Relaxed structures from a DFT study of Ni on Pt's site beside a vacancy of Se in free-standing monolayer 1T-PtSe2

They can include metastable forms and reference structures, such as a clean host or a free molecule. Learned potentials proposed many of the starting structures, and made any amorphous part.

A slab (NiPt24Se49, charge +2), relaxed in r2SCAN+rVV10:
74
Lattice="18.4222 0 0 -9.2111 15.9541 0 0 0 19" pbc="T T F"
Se 5.496 1.055 8.192
Se 9.21 1.052 8.2
Se 12.924 1.054 8.19
Se 3.653 4.244 8.217
Se 7.352 4.237 8.182
Se 11.067 4.237 8.18
Se 14.768 4.244 8.214
Se 0.001 4.26 8.163
Se 5.517 7.444 8.171
Se 9.21 7.433 8.155
Se 12.903 7.444 8.169
Se -1.835 7.456 8.172
Se 1.835 7.456 8.173
Se -3.68 10.646 8.189
Se -0.001 10.648 8.204
Se 3.679 10.646 8.19
Se 7.363 10.642 8.167
Se 11.057 10.642 8.166
Se -5.53 13.833 8.176
Se -1.846 13.832 8.207
Se 1.845 13.831 8.207
Se 5.528 13.832 8.175
Se 9.211 13.866 8.217
Se 1.731 1.028 8.267
Se 16.69 1.025 8.264
Ni 9.211 15.869 9.433
Pt 7.354 0.005 9.521
Pt 11.067 0.005 9.521
Pt -1.819 3.191 9.459
Pt 1.819 3.192 9.463
Pt 5.499 3.198 9.506
Pt 9.21 3.185 9.51
Pt 12.921 3.198 9.503
Pt 0 6.388 9.495
Pt 3.683 6.377 9.494
Pt 7.365 6.377 9.491
Pt 11.056 6.377 9.489
Pt 14.738 6.377 9.492
Pt -5.527 9.577 9.501
Pt -1.844 9.577 9.514
Pt 1.842 9.577 9.515
Pt 5.526 9.577 9.503
Pt 9.21 9.566 9.479
Pt -3.694 12.769 9.517
Pt -0.001 12.772 9.53
Pt 3.692 12.769 9.517
Pt 7.387 12.761 9.488
Pt 11.033 12.761 9.488
Pt 5.561 15.95 9.509
Pt -5.563 15.95 9.512
Se -7.489 14.951 10.743
Se 7.487 14.951 10.742
Se 3.611 2.13 10.827
Se 7.345 2.147 10.824
Se 11.077 2.147 10.823
Se 14.811 2.13 10.822
Se -1.824 5.281 10.806
Se 1.822 5.282 10.809
Se 5.527 5.326 10.839
Se 9.211 5.326 10.817
Se 12.894 5.326 10.836
Se -3.693 8.494 10.816
Se -0.001 8.504 10.839
Se 3.691 8.494 10.817
Se 7.377 8.503 10.81
Se 11.044 8.502 10.809
Se -5.554 11.707 10.821
Se -1.854 11.702 10.845
Se 1.853 11.702 10.845
Se 5.553 11.708 10.822
Se 9.21 11.678 10.828
Se -3.713 14.899 10.842
Se -0.001 14.91 10.843
Se 3.712 14.9 10.841

A slab (NiPt24Se49), relaxed in r2SCAN+rVV10:
74
Lattice="18.4222 0 0 -9.2111 15.9541 0 0 0 19" pbc="T T F"
Se -0.001 4.241 8.134
Se 1.714 1.021 8.224
Se 16.707 1.021 8.224
Se 5.495 1.064 8.191
Se 9.211 1.068 8.206
Se 12.927 1.065 8.193
Se 3.665 4.234 8.192
Se 7.36 4.241 8.224
Se 11.063 4.241 8.226
Se 14.759 4.233 8.196
Se -1.846 7.442 8.163
Se 1.845 7.442 8.162
Se 5.528 7.439 8.203
Se 9.211 7.431 8.218
Se 12.894 7.439 8.204
Se -3.695 10.639 8.181
Se -0.001 10.642 8.175
Se 3.695 10.639 8.18
Se 7.37 10.637 8.191
Se 11.052 10.637 8.192
Se -5.543 13.841 8.167
Se -1.85 13.836 8.184
Se 1.849 13.836 8.184
Se 5.542 13.841 8.168
Se 9.211 13.868 8.15
Ni 9.211 15.912 9.439
Pt 3.628 0.005 9.493
Pt 7.35 0.004 9.512
Pt 11.071 0.004 9.513
Pt 14.794 0.004 9.495
Pt -1.77 3.159 9.457
Pt 1.77 3.159 9.454
Pt 5.48 3.183 9.526
Pt 9.211 3.182 9.546
Pt 12.942 3.183 9.528
Pt -3.664 6.354 9.505
Pt 0 6.372 9.47
Pt 3.664 6.354 9.503
Pt 7.36 6.373 9.541
Pt 11.062 6.373 9.542
Pt -5.528 9.578 9.52
Pt -1.845 9.572 9.493
Pt 1.844 9.572 9.492
Pt 5.528 9.578 9.519
Pt 9.211 9.577 9.522
Pt -3.7 12.773 9.496
Pt -0.001 12.769 9.5
Pt 3.699 12.773 9.497
Pt 7.398 12.801 9.484
Pt 11.023 12.801 9.484
Se 3.583 2.118 10.827
Se 7.338 2.125 10.844
Se 11.083 2.125 10.845
Se 14.839 2.117 10.829
Se -1.796 5.269 10.809
Se 1.797 5.269 10.807
Se -3.677 8.494 10.82
Se 0 8.5 10.808
Se 3.676 8.494 10.818
Se 7.368 8.513 10.849
Se 11.054 8.513 10.849
Se -5.551 11.724 10.818
Se -1.851 11.702 10.817
Se 1.85 11.702 10.816
Se 5.55 11.724 10.818
Se 9.211 11.722 10.823
Se -3.72 14.899 10.82
Se -0.001 14.897 10.825
Se 3.719 14.899 10.821
Se -7.482 14.964 10.778
Se 7.482 14.964 10.779
Se 5.5 5.31 10.853
Se 9.211 5.315 10.866
Se 12.922 5.31 10.855

A slab (NiPt24Se49, net moment 2 μB), relaxed in r2SCAN+rVV10:
74
Lattice="18.4222 0 0 -9.2111 15.9541 0 0 0 19" pbc="T T F"
Se 9.209 13.738 8.109
Se 5.494 1.068 8.231
Se 9.211 1.066 8.24
Se 12.927 1.068 8.232
Se -0.001 4.256 8.202
Se 3.682 4.258 8.228
Se 14.749 4.251 8.24
Se 5.528 7.432 8.223
Se 9.212 7.418 8.228
Se 12.895 7.431 8.225
Se -1.846 7.451 8.204
Se 1.843 7.451 8.203
Se -3.693 10.639 8.211
Se -0.001 10.648 8.211
Se 3.691 10.639 8.211
Se 7.363 10.619 8.204
Se 11.059 10.619 8.205
Se -5.54 13.838 8.199
Se -1.849 13.84 8.217
Se 1.847 13.84 8.218
Se 5.538 13.838 8.199
Se 1.715 1.035 8.292
Se 16.703 1.036 8.289
Se 7.361 4.235 8.252
Se 11.063 4.235 8.254
Ni 9.209 15.847 9.448
Pt 7.35 0.005 9.549
Pt 11.071 0.005 9.549
Pt -1.79 3.191 9.511
Pt 1.785 3.189 9.513
Pt -3.675 6.373 9.54
Pt 0 6.388 9.521
Pt 3.675 6.374 9.537
Pt -5.528 9.573 9.542
Pt -1.844 9.58 9.531
Pt 1.843 9.58 9.53
Pt 5.527 9.572 9.541
Pt 9.211 9.562 9.53
Pt -3.699 12.772 9.529
Pt -0.001 12.774 9.536
Pt 3.697 12.772 9.529
Pt 7.389 12.765 9.499
Pt 11.03 12.766 9.499
Pt -5.578 15.952 9.535
Pt 5.576 15.952 9.536
Pt 5.483 3.189 9.561
Pt 9.211 3.18 9.578
Pt 12.939 3.189 9.564
Pt 7.363 6.37 9.56
Pt 11.059 6.37 9.562
Se -1.811 5.291 10.849
Se 1.813 5.292 10.845
Se 9.21 11.696 10.833
Se -7.484 14.921 10.779
Se 7.482 14.919 10.78
Se 3.594 2.119 10.865
Se 7.339 2.128 10.879
Se 11.083 2.128 10.88
Se 14.829 2.116 10.869
Se 5.508 5.32 10.887
Se 9.211 5.317 10.891
Se 12.914 5.32 10.891
Se -3.676 8.502 10.858
Se 0 8.517 10.854
Se 3.675 8.502 10.857
Se 7.369 8.508 10.865
Se 11.052 8.508 10.866
Se -5.544 11.714 10.85
Se -1.85 11.708 10.853
Se 1.848 11.707 10.853
Se 5.542 11.714 10.851
Se -3.716 14.893 10.857
Se -0.001 14.9 10.862
Se 3.714 14.893 10.858

A slab (NiPt24Se49, charge +1, net moment 1 μB), relaxed in r2SCAN+rVV10:
74
Lattice="18.4222 0 0 -9.2111 15.9541 0 0 0 19" pbc="T T F"
Se 9.211 13.845 8.147
Se 5.498 1.06 8.198
Se 9.211 1.061 8.205
Se 12.923 1.061 8.198
Se 0 4.245 8.164
Se 3.654 4.235 8.221
Se 7.354 4.24 8.205
Se 11.068 4.24 8.206
Se 14.768 4.235 8.223
Se -1.839 7.446 8.178
Se 1.838 7.446 8.177
Se 5.52 7.439 8.187
Se 9.211 7.432 8.183
Se 12.902 7.439 8.189
Se -3.685 10.643 8.187
Se -0.001 10.645 8.195
Se 3.684 10.643 8.186
Se 7.364 10.639 8.174
Se 11.058 10.639 8.175
Se -5.533 13.843 8.175
Se -1.846 13.835 8.2
Se 1.845 13.835 8.199
Se 5.532 13.843 8.174
Se 1.726 1.022 8.26
Se 16.696 1.021 8.26
Pt 3.642 -0.001 9.512
Pt 7.354 0.005 9.522
Pt 11.068 0.005 9.522
Pt 14.779 -0.001 9.512
Pt -1.807 3.175 9.473
Pt 1.808 3.175 9.473
Pt 5.494 3.192 9.521
Pt 9.211 3.185 9.529
Pt 12.928 3.192 9.522
Pt -3.676 6.367 9.507
Pt 0 6.377 9.496
Pt 3.676 6.367 9.505
Pt 7.363 6.378 9.515
Pt 11.058 6.378 9.516
Pt -5.528 9.579 9.511
Pt -1.844 9.575 9.509
Pt 1.843 9.575 9.508
Pt 5.527 9.579 9.509
Pt 9.211 9.574 9.496
Pt -3.696 12.771 9.51
Pt 0 12.77 9.52
Pt 3.695 12.771 9.508
Pt 7.394 12.785 9.477
Pt 11.028 12.785 9.478
Ni 9.211 15.876 9.45
Se 3.605 2.122 10.839
Se 7.344 2.139 10.837
Se 11.077 2.138 10.837
Se 14.818 2.121 10.838
Se -1.813 5.276 10.822
Se 1.813 5.277 10.821
Se 9.211 5.324 10.842
Se -3.686 8.496 10.823
Se 0 8.503 10.831
Se 3.685 8.496 10.821
Se 7.374 8.511 10.827
Se 11.047 8.511 10.828
Se -5.554 11.716 10.819
Se -1.853 11.701 10.835
Se 1.852 11.702 10.834
Se 5.553 11.716 10.817
Se 9.211 11.705 10.813
Se -7.478 14.942 10.776
Se -3.713 14.897 10.837
Se 0 14.903 10.84
Se 3.712 14.897 10.836
Se 7.478 14.942 10.776
Se 5.518 5.322 10.852
Se 12.904 5.322 10.853

A slab (NiPt24Se49, charge +1, net moment 1 μB), relaxed in HSE06:
74
Lattice="18.4601 0 0 -9.23 15.9869 0 0 0 19" pbc="T T F"
Se 9.23 13.775 8.124
Se 0.001 4.244 8.233
Se 5.531 7.447 8.245
Se 9.229 7.441 8.231
Se 12.928 7.448 8.243
Se -1.843 7.455 8.243
Se 1.845 7.455 8.244
Se 7.373 10.649 8.222
Se 11.087 10.649 8.221
Se -3.689 10.659 8.245
Se 3.689 10.659 8.247
Se -5.535 13.866 8.231
Se 5.535 13.865 8.231
Se 1.755 1.027 8.321
Se 16.704 1.027 8.319
Se 5.523 1.064 8.258
Se 9.23 1.059 8.266
Se 12.937 1.063 8.258
Se 3.671 4.245 8.296
Se 7.373 4.247 8.262
Se 11.086 4.247 8.261
Se 14.789 4.246 8.294
Se 0.001 10.661 8.256
Se -1.846 13.861 8.26
Se 1.846 13.861 8.26
Pt 1.844 3.186 9.511
Pt 16.617 3.186 9.508
Pt 0 6.383 9.539
Pt 7.383 6.391 9.548
Pt 11.077 6.391 9.547
Pt 14.766 6.387 9.55
Pt -5.539 9.594 9.542
Pt -1.847 9.59 9.549
Pt 5.539 9.594 9.543
Pt 9.23 9.588 9.519
Pt -3.699 12.791 9.546
Pt 3.7 12.791 9.547
Pt 7.402 12.794 9.5
Pt 11.058 12.794 9.499
Ni 9.231 15.861 9.467
Pt 5.566 15.977 9.55
Pt 7.374 -0.001 9.564
Pt 11.086 -0.001 9.564
Pt 5.524 3.199 9.564
Pt 9.23 3.189 9.566
Pt 12.936 3.199 9.562
Pt 3.694 6.387 9.552
Pt 1.847 9.59 9.55
Pt 0 12.79 9.56
Pt -5.565 15.977 9.551
Se 14.832 2.124 10.848
Se -1.826 5.281 10.833
Se 1.825 5.281 10.836
Se -3.694 8.512 10.843
Se 3.694 8.512 10.845
Se 7.392 8.527 10.836
Se 11.069 8.528 10.835
Se -5.558 11.73 10.834
Se 5.558 11.729 10.835
Se 9.23 11.723 10.804
Se -7.471 14.934 10.786
Se 7.47 14.933 10.786
Se 3.629 2.123 10.85
Se 7.367 2.14 10.856
Se 11.094 2.14 10.856
Se 5.542 5.337 10.876
Se 9.23 5.336 10.856
Se 12.918 5.337 10.874
Se 0 8.513 10.851
Se -1.854 11.718 10.853
Se 1.854 11.718 10.853
Se -3.713 14.917 10.856
Se 0 14.925 10.861
Se 3.713 14.918 10.856

A slab (NiPt24Se49), relaxed in HSE06:
74
Lattice="18.4601 0 0 -9.23 15.9869 0 0 0 19" pbc="T T F"
Se 1.724 1.026 8.242
Se 16.735 1.024 8.241
Se 5.508 1.068 8.219
Se 9.23 1.07 8.232
Se 12.952 1.067 8.218
Se 3.669 4.242 8.224
Se 14.792 4.241 8.222
Se 0.001 4.252 8.153
Se 7.374 4.252 8.249
Se 11.086 4.251 8.249
Se 9.23 7.448 8.239
Se -1.85 7.458 8.189
Se 1.85 7.458 8.19
Se 5.539 7.454 8.227
Se 12.921 7.453 8.226
Se -3.701 10.662 8.205
Se 0 10.664 8.202
Se 3.702 10.662 8.206
Se 7.385 10.66 8.212
Se 11.075 10.659 8.212
Se -5.553 13.87 8.193
Se -1.853 13.866 8.211
Se 1.853 13.865 8.211
Se 5.554 13.871 8.194
Se 9.23 13.89 8.166
Pt 3.634 0.005 9.497
Pt 7.366 0.004 9.518
Pt 11.094 0.004 9.518
Pt 14.826 0.005 9.498
Pt -1.783 3.169 9.453
Pt 1.783 3.169 9.456
Pt 5.496 3.191 9.532
Pt 9.23 3.19 9.549
Pt 12.964 3.191 9.531
Pt -3.673 6.37 9.508
Pt 0 6.384 9.474
Pt 3.674 6.371 9.51
Pt 7.377 6.389 9.543
Pt 11.084 6.388 9.542
Pt -5.54 9.599 9.52
Pt -1.848 9.592 9.497
Pt 1.848 9.592 9.497
Pt 5.54 9.6 9.521
Pt 9.23 9.598 9.521
Pt -3.707 12.8 9.5
Pt 0 12.796 9.505
Pt 3.708 12.8 9.501
Pt 7.414 12.828 9.486
Pt 11.047 12.827 9.485
Ni 9.23 15.957 9.453
Se 3.594 2.123 10.808
Se 7.356 2.132 10.826
Se 11.105 2.132 10.826
Se 14.866 2.123 10.807
Se -1.802 5.28 10.789
Se 1.802 5.282 10.792
Se 5.515 5.324 10.837
Se 9.23 5.329 10.847
Se 12.946 5.324 10.836
Se -3.685 8.513 10.799
Se 0 8.516 10.79
Se 3.685 8.514 10.801
Se 7.385 8.533 10.828
Se 11.076 8.533 10.827
Se -5.563 11.748 10.798
Se -1.854 11.726 10.798
Se 1.854 11.727 10.799
Se 5.563 11.748 10.799
Se 9.23 11.746 10.801
Se -3.728 14.93 10.803
Se 0 14.928 10.809
Se 3.728 14.93 10.804
Se -7.494 14.989 10.765
Se 7.493 14.99 10.765

A slab (NiPt24Se49, net moment 2 μB), relaxed in HSE06:
74
Lattice="18.4601 0 0 -9.23 15.9869 0 0 0 19" pbc="T T F"
Se 9.222 13.744 8.118
Se -0.006 4.257 8.237
Se 3.737 4.291 8.213
Se 9.236 7.439 8.248
Se -1.854 7.465 8.233
Se 1.845 7.463 8.23
Se 5.545 7.456 8.242
Se 7.377 10.644 8.229
Se 11.084 10.647 8.232
Se -3.7 10.662 8.239
Se -0.005 10.667 8.238
Se 3.696 10.66 8.238
Se -5.548 13.865 8.226
Se -1.854 13.868 8.244
Se 1.848 13.869 8.245
Se 5.543 13.865 8.229
Se 1.729 1.038 8.325
Se 16.703 1.049 8.296
Se 5.513 1.071 8.253
Se 9.232 1.07 8.264
Se 12.947 1.072 8.261
Se 7.39 4.249 8.268
Se 11.093 4.249 8.277
Se 14.793 4.251 8.291
Se 12.924 7.448 8.253
Ni 9.221 15.862 9.447
Pt 3.652 0.001 9.54
Pt -1.822 3.207 9.513
Pt 1.799 3.192 9.524
Pt 0.001 6.397 9.527
Pt 3.691 6.392 9.533
Pt -5.54 9.596 9.547
Pt -1.849 9.599 9.538
Pt 1.845 9.597 9.534
Pt 5.538 9.593 9.544
Pt 9.23 9.586 9.531
Pt -3.705 12.799 9.536
Pt -0.002 12.798 9.541
Pt 3.699 12.795 9.535
Pt 7.397 12.785 9.506
Pt 11.053 12.795 9.504
Pt 5.579 15.982 9.545
Pt 7.368 0.006 9.551
Pt 11.091 0.004 9.556
Pt 5.513 3.201 9.554
Pt 9.234 3.19 9.577
Pt 12.955 3.197 9.575
Pt -3.688 6.391 9.552
Pt 7.383 6.389 9.556
Pt 11.081 6.388 9.564
Se 3.625 2.137 10.833
Se -1.817 5.301 10.836
Se 1.832 5.303 10.816
Se -3.686 8.52 10.843
Se 0 8.53 10.837
Se 3.682 8.521 10.84
Se 7.385 8.529 10.843
Se 11.072 8.53 10.848
Se -5.553 11.736 10.835
Se -1.853 11.73 10.838
Se 1.848 11.728 10.836
Se 5.544 11.733 10.839
Se 9.226 11.723 10.813
Se -7.479 14.945 10.771
Se -3.717 14.925 10.841
Se -0.001 14.928 10.846
Se 3.716 14.919 10.845
Se 7.472 14.932 10.781
Se 7.364 2.135 10.858
Se 11.104 2.133 10.864
Se 14.847 2.117 10.861
Se 5.527 5.336 10.856
Se 9.231 5.332 10.869
Se 12.932 5.335 10.882

A slab (NiPt24Se49), relaxed in HSE06:
74
Lattice="18.4601 0 0 -9.23 15.9869 0 0 0 19" pbc="T T F"
Se 9.229 13.775 8.128
Se -0.002 4.257 8.213
Se 3.69 4.26 8.248
Se -1.851 7.462 8.227
Se 1.848 7.461 8.227
Se 7.378 10.647 8.234
Se 11.082 10.648 8.235
Se -3.699 10.66 8.239
Se -0.001 10.666 8.236
Se 3.698 10.66 8.237
Se -5.546 13.865 8.225
Se -1.852 13.866 8.244
Se 1.85 13.867 8.243
Se 5.546 13.865 8.225
Se 1.743 1.038 8.293
Se 16.713 1.04 8.288
Se 5.513 1.069 8.253
Se 9.23 1.069 8.264
Se 12.946 1.07 8.254
Se 7.378 4.248 8.274
Se 11.086 4.248 8.276
Se 14.782 4.253 8.263
Se 5.54 7.45 8.25
Se 9.231 7.439 8.256
Se 12.921 7.449 8.252
Pt 3.649 -0.001 9.536
Pt 14.811 -0.001 9.536
Pt -1.804 3.192 9.502
Pt 1.797 3.188 9.505
Pt -3.683 6.383 9.544
Pt -0.001 6.392 9.517
Pt 3.682 6.382 9.541
Pt -5.539 9.594 9.548
Pt -1.848 9.595 9.534
Pt 1.847 9.595 9.533
Pt 5.538 9.593 9.547
Pt 9.23 9.588 9.537
Pt -3.704 12.797 9.535
Pt 0 12.796 9.54
Pt 3.703 12.796 9.534
Pt 7.404 12.799 9.506
Pt 11.055 12.8 9.506
Ni 9.23 15.887 9.452
Pt 7.368 0.004 9.552
Pt 11.092 0.004 9.553
Pt 5.503 3.195 9.562
Pt 9.231 3.189 9.578
Pt 12.957 3.195 9.566
Pt 7.379 6.387 9.565
Pt 11.081 6.387 9.566
Se 3.609 2.125 10.843
Se 14.852 2.123 10.847
Se -1.814 5.292 10.826
Se 1.814 5.293 10.824
Se -3.684 8.515 10.839
Se 0 8.524 10.832
Se 3.683 8.516 10.838
Se 7.385 8.529 10.849
Se -5.552 11.736 10.835
Se -1.852 11.727 10.836
Se 1.851 11.726 10.835
Se 5.55 11.736 10.835
Se 9.229 11.73 10.815
Se -7.475 14.95 10.78
Se -3.72 14.924 10.84
Se 0 14.927 10.845
Se 3.72 14.923 10.839
Se 7.475 14.948 10.781
Se 7.359 2.133 10.859
Se 11.103 2.133 10.86
Se 5.521 5.33 10.867
Se 9.23 5.33 10.872
Se 12.938 5.33 10.872
Se 11.074 8.529 10.85

A slab (NiPt24Se49, charge +2), relaxed in HSE06:
74
Lattice="18.4601 0 0 -9.23 15.9869 0 0 0 19" pbc="T T F"
Se 9.23 1.047 8.218
Se 5.516 1.052 8.208
Se 12.945 1.053 8.209
Se 7.373 4.243 8.2
Se 11.088 4.243 8.2
Se 0 4.264 8.186
Se 3.668 4.252 8.239
Se 14.793 4.252 8.239
Se 9.23 7.444 8.175
Se -1.84 7.465 8.202
Se 1.841 7.465 8.202
Se 5.531 7.454 8.194
Se 12.93 7.454 8.194
Se -3.686 10.659 8.213
Se 0 10.66 8.229
Se 3.686 10.659 8.212
Se 7.379 10.654 8.189
Se 11.081 10.654 8.189
Se -5.539 13.849 8.194
Se 5.54 13.849 8.194
Se -1.849 13.852 8.227
Se 1.849 13.852 8.227
Se 1.744 1.034 8.27
Se 16.717 1.034 8.27
Se 9.231 13.895 8.255
Ni 9.231 15.907 9.425
Pt -1.838 3.199 9.457
Pt 1.839 3.199 9.456
Pt 5.525 3.199 9.503
Pt 9.23 3.186 9.508
Pt 12.936 3.199 9.503
Pt 0 6.394 9.501
Pt 3.697 6.39 9.499
Pt 7.384 6.385 9.491
Pt 11.077 6.385 9.491
Pt 14.763 6.39 9.499
Pt -5.537 9.589 9.504
Pt -1.847 9.591 9.52
Pt 1.847 9.591 9.52
Pt 5.538 9.589 9.504
Pt 9.23 9.575 9.482
Pt -3.699 12.787 9.516
Pt 0 12.79 9.529
Pt 3.7 12.787 9.516
Pt 7.4 12.773 9.488
Pt 11.061 12.773 9.488
Pt -5.571 15.978 9.499
Pt -1.858 15.984 9.518
Pt 1.858 15.984 9.519
Pt 5.571 15.979 9.499
Se -7.507 14.979 10.699
Se 7.509 14.98 10.699
Se 3.627 2.131 10.79
Se 7.365 2.143 10.801
Se 11.095 2.143 10.801
Se 14.833 2.131 10.79
Se -1.832 5.284 10.784
Se 1.833 5.284 10.784
Se 5.547 5.331 10.818
Se 9.23 5.33 10.796
Se 12.914 5.331 10.818
Se -3.701 8.508 10.801
Se 0 8.515 10.823
Se 3.702 8.508 10.801
Se 7.394 8.513 10.792
Se 11.066 8.513 10.792
Se -5.563 11.723 10.801
Se -1.856 11.721 10.825
Se 1.857 11.722 10.825
Se 5.564 11.723 10.8
Se 9.23 11.691 10.808
Se -3.72 14.924 10.815
Se 0 14.933 10.82
Se 3.721 14.925 10.815

A slab (NiPt24Se49, charge -1, net moment 1 μB), relaxed in r2SCAN+rVV10:
74
Lattice="18.4222 0 0 -9.2111 15.9541 0 0 0 19" pbc="T T F"
Se 9.204 13.749 8.111
Se 5.493 1.07 8.212
Se 9.21 1.071 8.225
Se 12.925 1.067 8.215
Se -0.003 4.236 8.191
Se 7.375 4.241 8.242
Se 11.053 4.241 8.246
Se 3.745 4.289 8.155
Se 14.706 4.266 8.181
Se -1.85 7.444 8.187
Se 1.847 7.445 8.184
Se 5.538 7.442 8.217
Se 9.214 7.426 8.235
Se 12.887 7.439 8.222
Se -3.7 10.635 8.2
Se -0.003 10.641 8.187
Se 3.697 10.634 8.199
Se 7.368 10.621 8.208
Se 11.055 10.622 8.211
Se -5.549 13.835 8.188
Se -1.854 13.837 8.194
Se 1.848 13.836 8.194
Se 5.541 13.831 8.188
Se 1.703 1.034 8.268
Se 16.705 1.031 8.262
Ni 9.201 15.865 9.44
Pt 3.627 0.005 9.514
Pt 7.348 0.004 9.527
Pt 11.069 0.002 9.529
Pt 14.789 -0.001 9.516
Pt -1.78 3.173 9.495
Pt 1.77 3.175 9.498
Pt 5.486 3.187 9.542
Pt 12.936 3.182 9.549
Pt -3.671 6.362 9.525
Pt 0.001 6.377 9.497
Pt 3.675 6.369 9.518
Pt -5.529 9.574 9.543
Pt -1.846 9.574 9.512
Pt 1.842 9.574 9.51
Pt 5.528 9.573 9.539
Pt 9.211 9.567 9.539
Pt -3.702 12.772 9.512
Pt -0.003 12.77 9.511
Pt 3.695 12.77 9.513
Pt 7.387 12.772 9.501
Pt 11.025 12.779 9.501
Pt 9.212 3.179 9.571
Pt 7.364 6.371 9.558
Pt 11.06 6.37 9.562
Se 3.596 2.127 10.834
Se 14.825 2.116 10.845
Se -1.809 5.281 10.824
Se 1.818 5.282 10.812
Se -3.67 8.5 10.849
Se -0.001 8.512 10.831
Se 3.667 8.501 10.848
Se -5.54 11.721 10.847
Se -1.849 11.706 10.831
Se 1.843 11.705 10.831
Se 5.533 11.72 10.849
Se 9.208 11.708 10.838
Se -7.482 14.94 10.777
Se -3.716 14.895 10.836
Se -0.003 14.893 10.839
Se 3.709 14.891 10.839
Se 7.473 14.932 10.78
Se 7.339 2.116 10.871
Se 11.081 2.114 10.874
Se 5.502 5.313 10.865
Se 9.211 5.311 10.889
Se 12.921 5.309 10.873
Se 7.365 8.509 10.868
Se 11.056 8.509 10.871

A slab (NiPt24Se49, charge -1, net moment 3 μB), relaxed in r2SCAN+rVV10:
74
Lattice="18.4222 0 0 -9.2111 15.9541 0 0 0 19" pbc="T T F"
Se 3.788 4.306 8.142
Se 14.633 4.306 8.141
Se 9.211 13.741 8.127
Se 5.501 1.063 8.216
Se 9.211 1.068 8.219
Se 12.921 1.063 8.217
Se 7.376 4.248 8.225
Se 11.046 4.248 8.225
Se -1.845 7.434 8.201
Se 1.844 7.435 8.201
Se 9.211 7.437 8.218
Se 12.883 7.45 8.213
Se 5.538 7.45 8.213
Se -3.696 10.631 8.206
Se 0 10.633 8.196
Se 3.695 10.631 8.206
Se 7.366 10.628 8.212
Se 11.056 10.628 8.212
Se -5.542 13.83 8.202
Se -1.849 13.829 8.199
Se 1.849 13.829 8.199
Se 5.541 13.83 8.203
Se 1.718 1.032 8.313
Se 16.703 1.032 8.314
Se -0.001 4.207 8.251
Pt 11.066 -0.002 9.53
Pt -1.823 3.171 9.533
Pt 1.821 3.171 9.532
Pt 5.513 3.19 9.535
Pt 12.909 3.19 9.536
Pt 0 6.367 9.523
Pt 3.687 6.372 9.521
Pt 7.368 6.377 9.545
Pt 11.054 6.376 9.545
Pt 14.734 6.372 9.521
Pt -5.529 9.575 9.543
Pt -1.843 9.567 9.52
Pt 1.842 9.568 9.52
Pt 5.528 9.575 9.543
Pt 9.211 9.569 9.536
Pt -3.694 12.765 9.522
Pt 0 12.763 9.518
Pt 3.693 12.766 9.522
Pt 7.387 12.769 9.514
Pt 11.034 12.769 9.514
Ni 9.211 15.839 9.465
Pt -5.565 15.951 9.535
Pt -1.856 15.952 9.529
Pt 5.565 15.951 9.536
Pt 9.211 3.182 9.556
Se 3.642 2.127 10.845
Se 14.78 2.127 10.846
Se -1.841 5.283 10.826
Se 1.84 5.283 10.826
Se 0 8.51 10.845
Se -1.844 11.699 10.84
Se 1.843 11.699 10.84
Se 9.211 11.701 10.848
Se -7.466 14.925 10.795
Se -3.697 14.886 10.849
Se -0.001 14.889 10.843
Se 3.696 14.886 10.85
Se 7.466 14.925 10.795
Se 7.348 2.114 10.869
Se 11.073 2.114 10.869
Se 5.52 5.315 10.862
Se 9.211 5.313 10.873
Se 12.901 5.315 10.863
Se -3.673 8.5 10.856
Se 3.672 8.499 10.855
Se 7.369 8.508 10.865
Se 11.053 8.509 10.865
Se -5.533 11.717 10.859
Se 5.532 11.717 10.859

A slab (NiPt24Se49, charge -1, net moment 3 μB), relaxed in HSE06:
74
Lattice="18.4601 0 0 -9.23 15.9869 0 0 0 19" pbc="T T F"
Se 9.23 13.741 8.14
Se 5.518 1.07 8.244
Se 9.23 1.075 8.247
Se 12.942 1.07 8.244
Se 3.81 4.325 8.164
Se 14.65 4.325 8.164
Se -1.85 7.453 8.23
Se 1.85 7.453 8.23
Se 5.554 7.472 8.243
Se 9.23 7.458 8.247
Se 12.906 7.471 8.243
Se -3.703 10.655 8.236
Se 0 10.657 8.224
Se 3.704 10.655 8.237
Se 7.38 10.652 8.244
Se 11.08 10.651 8.244
Se -5.55 13.858 8.233
Se -1.852 13.86 8.227
Se 1.852 13.86 8.228
Se 5.55 13.858 8.233
Se 1.742 1.041 8.333
Se 16.718 1.041 8.332
Se 0 4.22 8.28
Se 7.396 4.264 8.253
Se 11.064 4.264 8.253
Pt 3.662 0 9.543
Pt 7.373 0.001 9.537
Pt 11.087 0.001 9.537
Pt 14.798 0 9.543
Pt -1.84 3.187 9.532
Pt 1.841 3.186 9.533
Pt 5.535 3.203 9.54
Pt 12.926 3.203 9.54
Pt 0 6.382 9.53
Pt 3.701 6.393 9.527
Pt 14.759 6.393 9.527
Pt -1.846 9.59 9.528
Pt 1.846 9.59 9.528
Pt 9.23 9.593 9.545
Pt -3.699 12.793 9.531
Pt 0 12.791 9.525
Pt 3.699 12.793 9.531
Pt 7.398 12.792 9.524
Pt 11.062 12.792 9.523
Ni 9.23 15.859 9.467
Pt 9.23 3.193 9.564
Pt 7.386 6.395 9.552
Pt 11.074 6.395 9.552
Pt -5.539 9.598 9.553
Pt 5.54 9.598 9.554
Se 3.663 2.137 10.827
Se 14.797 2.138 10.827
Se -1.849 5.3 10.807
Se 1.849 5.3 10.807
Se 5.536 5.331 10.848
Se 12.924 5.331 10.848
Se -3.679 8.521 10.843
Se 0 8.53 10.83
Se 3.679 8.522 10.844
Se -5.537 11.74 10.85
Se -1.845 11.725 10.827
Se 1.845 11.725 10.827
Se 9.23 11.729 10.834
Se -7.457 14.943 10.792
Se -3.699 14.918 10.836
Se 0 14.921 10.829
Se 3.7 14.918 10.836
Se 7.457 14.943 10.792
Se 7.369 2.121 10.855
Se 11.092 2.121 10.855
Se 9.23 5.328 10.86
Se 7.385 8.53 10.853
Se 11.076 8.53 10.853
Se 5.537 11.741 10.85
